Task: estimate the DFT-PBEsol result for Ga$_{3}$AlAs$_{4}$ (Pmm2) (ε_[100] = +1%, uniaxial).
Answer: maximum first-shell As–neighbour separation r$_{max}$ 2.462 Å and mean transverse strain ε$_{trans}$ -0.243 %

Q: What does DFT (r2SCAN) give for Ga$_{4}$As$_{3}$Bi (Pmm2) (ε$_{biax}$ = -0.75% in the (001) plane)?
A: The maximum first-shell As–neighbour separation r$_{max}$ is 2.487 Å and the out-of-plane strain normal to (001) is 0.626 %.

Task: estimate the DFT-PBEsol result for InAlPAs (Pmm2) (ε_[001] = +1%, uniaxial).
Answer: maximum first-shell As–neighbour separation r$_{max}$ 2.604 Å and mean transverse strain ε$_{trans}$ -0.340 %

Task: estimate the DFT-PBE result for In$_{4}$PAs$_{3}$ (Cmm2) (ε$_{biax}$ = +1.2% in the (100) plane).
Answer: maximum first-shell As–neighbour separation r$_{max}$ 2.697 Å and out-of-plane strain normal to (100) -0.845 %